mBJ predicts that chalcopyrite ZnSiAs2 in I-42d has a calculated VBM–CBM gap of 1.81 eV. Experiment gives it a band gap of 1.7 eV (chalcopyrite, 300 K, direct).

HSEsol predicts that rutile hafnium oxide has a calculated VBM–CBM gap of 5.50 eV. In the lab, HfO2 (phase not stated) shows a band gap of 6.0 eV (gate dielectric).